Computed values

compound; symmetry; system; functional; result
AgCuF3; Pm-3m; -; PBEsol+DMFT; "largest lasting moment of a d shell in the paramagnet 0.955 μB; largest instantaneous moment of a d shell 0.978 μB"
tetragonal Ni4Se; I-42m, no. 121; at the lattice parameters of Pd4Se; PBEsol+DMFT; "largest lasting moment of a d shell in the paramagnet 0.449 μB; largest instantaneous moment of a d shell 1.017 μB"
orthorhombic CoIr2W; Amm2, no. 38; -; PBEsol+DMFT; "largest lasting moment of a d shell in the paramagnet 0.366 μB; largest instantaneous moment of a d shell 1.512 μB; mass enhancement of the quasiparticles 1.369"
cubic Ni6NAsBi2; Fm-3m, no. 225; -; PBEsol+DMFT; "largest lasting moment of a d shell in the paramagnet 0.044 μB; largest instantaneous moment of a d shell 0.995 μB; mass enhancement of the quasiparticles 1.371"
Sc4PtNi2Ga; R-3m; -; PBEsol+DMFT; "largest lasting moment of a d shell in the paramagnet 0.114 μB; largest instantaneous moment of a d shell 1.017 μB; mass enhancement of the quasiparticles 1.171"
cubic InIrMn2; F-43m, no. 216; -; PBEsol+DMFT; "largest lasting moment of a d shell in the paramagnet 3.629 μB; largest instantaneous moment of a d shell 3.782 μB"
trigonal AgCuTiF8; P3m1, no. 156; at 4 GPa; PBEsol+DMFT; "largest lasting moment of a d shell in the paramagnet 0.981 μB; largest instantaneous moment of a d shell 0.994 μB; mass enhancement of the quasiparticles 1.000"
Sc2ZrTiCo4; P4/mmm; -; PBEsol+DMFT; "largest lasting moment of a d shell in the paramagnet 0.400 μB; largest instantaneous moment of a d shell 1.623 μB; mass enhancement of the quasiparticles 1.671"